First-principles data

Compound & Space group & Functional & Remark & Result \\
\hline
RaCu2O2 & I41/amd & DFT (r2SCAN) & - & D_calc 7.32 g/cc; energy relative to the most stable decomposition products -19 meV atom⁻¹; atomization energy per atom 4.41 eV per atom \\
orthorhombic BaI2(001) with a rhombohedral LiRhO2(0001) overlayer & - & r2SCAN+rVV10 with HSE06 band edges & - & valence-band edge of LiRhO2 above that of BaI2 -0.0839 eV; conduction-band edge of LiRhO2 above that of BaI2 -0.598 eV \\
cubic CoSi2(111) on a rhombohedral CaCO3(0001) substrate & - & r2SCAN+rVV10 & this method failed a lab check: work of separation & ideal work of separation 0.582 J/m2 \\
cubic Xe(100) with a hexagonal CdSe(10-10) overlayer, fit 3 & - & r2SCAN+rVV10 with HSE06 band edges & - & valence-band edge of CdSe above that of Xe 1.92 eV; conduction-band edge of CdSe above that of Xe -3.59 eV \\
fcc Pd(111) on a tetragonal MoO2(101) substrate & - & r2SCAN+rVV10 & - & ideal work of separation 2.55 J/m2; shortest film–substrate distance 2.11 Å \\
orthorhombic SrN6(113) on a monoclinic In2Ge2O7(010) substrate & - & r2SCAN+rVV10 & - & ideal work of separation 1.13 J/m2; shortest film–substrate distance 2.26 Å; interface dipole (ID) -0.961 eV \\
single-layer arsenene/ZrC(100) & - & r2SCAN+rVV10 & - & unrelaxed work of adhesion 0.565 J/m2; vertical distance between the monolayer and the surface 3.05 Å; WF of the contact 4.04 eV; change in E_vac after adding the 2D layer 0.184 eV \\
HfZrN2 & P4/mmm & DFT (PBEsol) & - & E_form -1.9 eV per atom \\
AlAs(001) contacted by MoSi2 & - & r2SCAN with HSE06 band edges & this method failed a lab check: a barrier's change between two contacts on one III–V crystal; this method failed a lab check: a barrier's change between two nitrides or other such compounds on Si or Ge & n-type Schottky barrier 0.915 eV; p-type Schottky barrier 1.08 eV \\
tetragonal VNi3(101) on a β-KBiS2(10-14) substrate & - & r2SCAN+rVV10 & - & shortest film–substrate distance 2.12 Å; interface dipole (ID) 2.03 eV \\
Fd-3m LiGa(110) on F-43m CdSe(110) & - & r2SCAN+rVV10 & - & shortest film–substrate distance 2.58 Å; interface dipole (ID) 0.123 eV \\
cubic Si(100) with a tetragonal AgAlS2(110) overlayer, fit 4 & - & r2SCAN+rVV10 with HSE06 band edges & - & valence-band edge of AgAlS2 above that of Si -1.22 eV; conduction-band edge of AgAlS2 above that of Si 0.858 eV \\
cubic NaCl(100) on an orthorhombic Rb2PtS2(011) substrate, fit 3 & - & r2SCAN+rVV10 & - & ideal work of separation 0.262 J/m2; shortest film–substrate distance 3.04 Å; interface dipole (ID) 0.487 eV \\
MgSc2O4 & Pnma & DFT (r2SCAN) & - & E_form -3.5 eV per atom \\
Ti4N & Cmmm & r2SCAN+rVV10 & - & r2SCAN+rVV10 work of adhesion W_ad with α-Al₂O₃(0001) 2.19 J/m2; γ_int with sapphire(0001) (r²SCAN+rVV10) 2.33 J/m2; r2SCAN+rVV10 ratio of work of adhesion on sapphire(0001) to work of cohesion 0.46 \\
orthorhombic NbB(111) on an orthorhombic IrGe(011) substrate & - & r2SCAN+rVV10 & - & ideal work of separation 3.58 J/m2; shortest film–substrate distance 2.23 Å; Φ(NbB) − Φ(IrGe) -0.591 eV \\